Computed values

Compound & Space group & Method & Result \\
\hline
BaFeMo2O8 & C2/m & r2SCAN+U shifted to the HSE06 gap & refractive index at 589 nm (at 13° from c) 2.04; refractive index at 589 nm (along b) 2.06; refractive index at 589 nm (at 13° from a) 2.10 \\
MgMnF5 & P-1 & r2SCAN+U shifted to the HSE06 gap & refractive index at 589 nm (at 48° from c) 1.42; refractive index at 589 nm (at 51° from a) 1.51; refractive index at 589 nm (at 44° from a) 1.52 \\
RaTl$_2$S$_2$ & R$\bar{3}$m & r2SCAN+rVV10 shifted to the HSE06 gap & refractive index at 589 nm (across c) 2.98; refractive index at 589 nm (along c) 3.01 \\
V$_2$O$_2$F$_3$ & Cc & r2SCAN+U shifted to the HSE06 gap & refractive index at 589 nm (nearly perpendicular to the bc plane) 1.93; refractive index at 589 nm (at 6° from c) 3.26; refractive index at 589 nm (along b) 3.92 \\
TaIn$_2$Br$_6$ & P$\bar{1}$ & r2SCAN+rVV10 shifted to the HSE06 gap & refractive index at 589 nm (at 7° from a) 2.21; refractive index at 589 nm (at 13° from c) 2.43; refractive index at 589 nm (at 40° from b) 2.45 \\
Ni6OF11 & Amm2 & r2SCAN+U shifted to the HSE06 gap & refractive index at 589 nm (along a) 1.67; refractive index at 589 nm (along b) 1.57; refractive index at 589 nm (along c) 1.70 \\
BaAg2SiTe3S & Cm & r2SCAN+rVV10 shifted to the HSE06 gap & refractive index at 589 nm (at 20° from a) 2.84; refractive index at 589 nm (at 59° from c) 3.16; refractive index at 589 nm (along b) 3.21 \\
ZnGdCsO$_3$ & Cmcm & r2SCAN shifted to the HSE06 gap & refractive index at 589 nm (along a) 1.92; refractive index at 589 nm (along b) 1.82; refractive index at 589 nm (along c) 1.89 \\
Sr2ZnSbAs & Cmc21 & r2SCAN+rVV10 shifted to the HSE06 gap & refractive index at 589 nm (along a) 4.18; refractive index at 589 nm (along b) 3.66; refractive index at 589 nm (along c) 3.75 \\
SnMgSrSe$_4$ & Fdd2 & r2SCAN+rVV10 shifted to the HSE06 gap & refractive index at 589 nm (along a) 2.52; refractive index at 589 nm (along b) 2.50; refractive index at 589 nm (along c) 2.75 \\
stannite-type SnCdCu$_2$Te$_4$ & - & r2SCAN+rVV10 shifted to the HSE06 gap & refractive index at 589 nm (across c) 2.91; refractive index at 589 nm (along c) 2.96 \\
In$_3$NbCs$_7$As$_5$ & P$\bar{1}$ & r2SCAN+rVV10 shifted to the HSE06 gap & refractive index at 589 nm (at 41° from b) 3.00; refractive index at 589 nm (at 40° from c) 3.13; refractive index at 589 nm (at 43° from a) 3.72 \\